Simulation summary

1. Sr2Au2Bi in No. 65, (110) surface, 4.5 Å slab: HSE06 (remark: doubtful: it includes the strain energy of another functional's geometry) γ_surf 0.73 J/m²
2. CaNi4Sb2 in P42/mnm, (001) surface, 9.8 Å film: HSE06 (remark: doubtful: it includes the strain energy of another functional's geometry) γ_surf 1.30 J/m²
3. Fr4RbBr5 in No. 71, (100) surface, 5.1 Å slab: PET-MAD-S 1.6 (machine-learned potential) γ_surf 0.13 J/m²
4. MnAl6Si2 in No. 189, (10-10) surface, 17.7 Å slab: GGA-PBEsol γ_surf 1.11 J/m²
5. V3Au2 in No. 139, (110) surface, 6.5 Å slab: TM (remark: doubtful: it includes the strain energy of another functional's geometry) γ_surf 2.20 J/m²
6. SnPtO4 in Cmmm, (100) surface, 13.1 Å film: HSEsol (remark: doubtful: it includes the strain energy of another functional's geometry) γ_surf 1.90 J/m²
7. PdAl3 in Pnma, (100) surface, 16.8 Å film: r²SCAN γ_surf 1.49 J/m²
8. MoRuGe in No. 187, (11-20) surface, 6.3 Å slab: HSEsol+SOC (remark: doubtful: it includes the strain energy of another functional's geometry) γ_surf 2.67 J/m²
9. La3ZnIn2 in No. 164, (10-10) surface, 14.1 Å slab: r²SCAN γ_surf 0.88 J/m²
10. MgSnO3 in R3c, (11-20) surface, 10.5 Å film: rigid-ion Morse (force field) γ_surf 2.01 J/m²
11. MgZn2P2 in No. 164, (11-20) surface, 3.9 Å slab: r²SCAN γ_surf 0.75 J/m²
12. Li3SmBi2 in No. 164, (11-20) surface, 4.7 Å slab: GGA-PBEsol γ_surf 0.61 J/m²